Calculated properties

BaO, (10-10) surface slab, thickness ≈ 8 Å, Pb substituted for the outermost Ba by DFT (r2SCAN) -> electron affinity 2.85 eV
EuCd2Sb2 [P-3m1], (0001) surface, 14.9 Å film by hybrid DFT (HSE06) (remark: doubtful) -> electron affinity 3.66 eV